DFT results

When NaBiSTe (R3m) is calculated with DFT-PBEsol (remark: without LO-TO splitting), the top optical phonon is 200 cm-1.

We ran DFT-r2SCAN on cubic Ti6PdPt (#200) (+2.25% (110) biaxial strain) (remark: without LO-TO splitting) and found that its top optical phonon is 297 cm-1.